{"compound": "O₆SnY₂Zn", "space_group": "C2/m", "system": "pressurized to 7.5 GPa", "method": "HSE06", "strong optical absorption onset E_onset at 10 μm⁻¹ [eV]": 6.344, "reflectance at 589 nm [%]": 10.67, "index of refraction at 589 nm": 1.970, "extinction coefficient at 589 nm": 0.000, "index of refraction at 193 nm": 2.552, "extinction coefficient at 193 nm": 0.178}
{"compound": "Co₄InPt", "space_group": "P6̄m2", "method": "r2SCAN", "total magnetic moment per atom [μB per atom]": 1.21}
{"compound": "AgFe₂GaTe₄", "space_group": "Aem2", "method": "PBEsol", "remark": "not the ground state", "formation energy from the elements [eV atom⁻¹]": 0.11}
{"compound": "La4Pt2Pd2As3P", "space_group": "C2", "system": "-2% biaxial strain in the (001) plane", "method": "PBEsol", "average volume per atom [Å3/atom]": 21.0}
{"compound": "PPd₂SnSr", "space_group": "I4mm", "system": "+2.4% biaxial strain parallel to (001), zero out-of-plane strain", "method": "r2SCAN", "average nearest-neighbor distance [Å]": 2.707, "shortest Sn nearest-neighbour distance [Å]": 2.708, "d_max from Sn to its first coordination shell [Å]": 2.721}
{"compound": "BaSr3La2O6", "space_group": "C2", "method": "PBEsol", "near-Fermi-level density of states (DOS, window half-width ≈ 0.4 eV) [states/eV per atom]": 0.258}
{"compound": "Cd₂CuGaSe₄", "space_group": "Pmn2₁", "method": "r2SCAN", "average volume per atom [Å3/atom]": 25.2}
{"compound": "ordered InP₀.₂As₀.₈", "space_group": "R3̄m", "method": "PET-OMAD-S (machine-learned potential)", "remark": "without LO-TO splitting", "highest phonon wavenumber at q = 0 (without LO–TO splitting) [cm-1]": 189}
{"compound": "SrCaY4O8", "space_group": "F-43m", "method": "MACE-MPA-0 (machine-learned potential)", "G_Hill [GPa]": 42.86, "modulus of elasticity (Hill average) [GPa]": 113.5, "elastic constant C11 [GPa]": 145.5, "elastic constant C12 [GPa]": 88.36, "elastic constant C44 [GPa]": 56.27, "isotropic Poisson ratio (VRH)": 0.324}
{"compound": "AlBiH₆", "space_group": "Fm3̄m", "method": "PBEsol", "reflectance at 589 nm [%]": 45.38, "extinction coefficient at 589 nm": 2.458, "index of refraction at 193 nm": 0.817}
{"compound": "LaCoSi", "space_group": "P4/nmm", "method": "LDA", "formation energy from the elements [eV atom⁻¹]": -0.74}
{"compound": "Ge₄Ir₈Li₃Zn", "space_group": "I4/mmm", "system": "lattice parameters set to Co₈Li₃ZnGe₄ values", "method": "GAM", "near-Fermi-level density of states (DOS, window half-width ≈ 0.4 eV) [states/eV per atom]": 0.176}